First-principles data

[DFT (PBEsol)] S₄Se₄Sn₃Ta (P3m1) (remark: doubtful: it includes the strain energy of another functional's geometry): E_form = -0.3 eV/atom
[DFT (PBEsol)] Hf₄Si₄TaTi (P4/m): E_form = -0.9 eV/atom
[SCAN] TaTi₂W₃ (P4/mmm): E_form = 0.1 eV/atom
[DFT-LDA] LiCu2SbS4 (I-42m) (remark: doubtful: it includes the strain energy of another functional's geometry): E_form = -0.5 eV/atom
[SevenNet-l3i5+D3(BJ) (machine-learned potential)] BiI₂O₂Sc (P4mm): E_form = -1.9 eV/atom
[PET-OMAD-S (machine-learned potential)] CsH₂I (Pmmn): E_form = -0.8 eV/atom
[N12] BaRuTe (P6̄m2): E_form = -0.3 eV/atom
[PET-OMAD-S (machine-learned potential)] CdMgS₂Te₂Zn₂ (P2): E_form = -0.7 eV/atom